Computed values

When CaF2-type PtGa2 is calculated with r²SCAN, the formation enthalpy is -0.63 eV per atom.
When double perovskite LiLa2TaO6 is calculated with r²SCAN, the formation enthalpy is -3.39 eV per atom.
We ran r²SCAN+rVV10 on BiSnO2Cl (Cmcm) and found that its formation enthalpy is -1.44 eV per atom.
We ran r²SCAN on Ti2VSi2 (No. 127) and found that its formation enthalpy is -0.74 eV per atom.
When Zr2V3Si4 (No. 62) is calculated with r²SCAN, the formation enthalpy is -0.82 eV per atom.
We ran r²SCAN+rVV10 on Y(NO3)3 (No. 14) and found that its formation enthalpy is -1.08 eV per atom.
When W2OsAl2 (No. 139) is calculated with r²SCAN, the formation enthalpy is 0.02 eV per atom.
When Ca2GeO4 (Pnma) is calculated with HSE, the formation enthalpy is -2.65 eV per atom.
When La4Ti5Te3O24 (No. 1) is calculated with r²SCAN, the formation enthalpy is -2.84 eV per atom.
We ran r²SCAN on Sc2Au (No. 62) and found that its formation enthalpy is -0.71 eV per atom.
We ran r²SCAN on Fe2Co3Ge (P-3m1) and found that its formation enthalpy is -0.20 eV per atom.
We ran HSE on ordered CaZr0.75Ti0.25O3 (No. 2) and found that its formation enthalpy is -3.37 eV per atom.
We ran HSE on sulvanite-type Cu3NbTe4 and found that its formation enthalpy is -0.43 eV per atom.
When Ce4Sb3 (No. 220) is calculated with r²SCAN, the formation enthalpy is -1.25 eV per atom.
We ran r²SCAN on RaPt5Si12 (No. 12) and found that its formation enthalpy is -0.48 eV per atom.
We ran r²SCAN on Mg8Pb (No. 139) and found that its formation enthalpy is -0.03 eV per atom.
We ran r²SCAN on Na2Pt3Ga (R-3m) and found that its formation enthalpy is -0.57 eV per atom.
We ran r²SCAN on CaHf4N5 (I4/m) and found that its formation enthalpy is -1.84 eV per atom.
We ran r²SCAN on Sc2Ni3Ga5 (No. 36) and found that its formation enthalpy is -0.58 eV per atom.
When Ti2WHg (P4/mmm) is calculated with r²SCAN, the formation enthalpy is -0.11 eV per atom.
We ran r²SCAN+rVV10 on In2SnS (No. 122) and found that its formation enthalpy is -0.28 eV per atom.
When ordered HgTe0.75Se0.25 (No. 215) is calculated with r²SCAN, the formation enthalpy is -0.20 eV per atom.
When ZnIn2SnP4 (No. 121) is calculated with r²SCAN, the formation enthalpy is -0.32 eV per atom.
When ErBi3O6 (R-3) is calculated with r²SCAN, the formation enthalpy is -1.89 eV per atom.